Computed values

Task: estimate the r²SCAN result for the (010) surface of BaAg3Al5 (space group Cmcm).
Answer: γ_surf 0.98 J/m^2

Q: What does r²SCAN give for the (110) surface plane of Hf2N (space group Pnnm, No. 58)?
A: The γ_surf is 2.40 J/m^2.

Q: What does GGA-PBEsol give for the (331) surface of CoN (space group F-43m) (no spin)?
A: The γ_surf is 1.46 J/m^2.

Q: What does r²SCAN give for the (100) surface plane of ordered Mg0.4Cd0.6Te0.2S0.8 (space group Cmc2_1, No. 36)?
A: The γ_surf is 0.34 J/m^2.

Q: What does r2SCAN+rVV10 give for the (10-4) surface plane of SnS2O6F2 (space group P2_1/c, No. 14)?
A: The γ_surf is 0.25 J/m^2.

Task: estimate the r2SCAN+rVV10 result for the (11-20) surface plane of Y3ZrO6 (space group R-3, No. 148).
Answer: γ_surf 1.29 J/m^2

Q: What does r2SCAN+rVV10 give for the (001) surface plane of BaBiO(BO3) (space group Pnma, No. 62)?
A: The γ_surf is 0.57 J/m^2.

Task: estimate the r2SCAN+rVV10 result for the (100) surface of Cs2TeO4 (space group Pnma).
Answer: γ_surf 0.34 J/m^2

Task: estimate the r²SCAN result for the (103) surface plane of RePd (space group P4/mmm, No. 123).
Answer: γ_surf 2.29 J/m^2

Task: estimate the LDA result for the (10-11) surface plane of Y3Pd2 (space group R-3, No. 148).
Answer: γ_surf 1.17 J/m^2

Q: What does r²SCAN give for the (10-17) surface of TmSc(BO3)2 (space group R-3)?
A: The γ_surf is 1.19 J/m^2.

Q: What does r²SCAN give for the (110) surface plane of KGa3 (space group I-4m2, No. 119)?
A: The γ_surf is 0.58 J/m^2.

Task: estimate the r²SCAN result for the (100) surface plane of RaP8 (space group P-1, No. 2).
Answer: γ_surf 0.49 J/m^2

Task: estimate the r²SCAN result for the (301) surface of Mg5Ag3 (space group I4/mcm).
Answer: γ_surf 0.98 J/m^2

Task: estimate the r2SCAN+rVV10 result for the (001) surface plane of Cu2CdSnTe3Se (space group Cm, No. 8).
Answer: γ_surf 0.40 J/m^2

Q: What does r²SCAN give for the (10-11) surface plane of TbMn6Sn4Ge2 (space group P6/mmm, No. 191)?
A: The γ_surf is 1.05 J/m^2.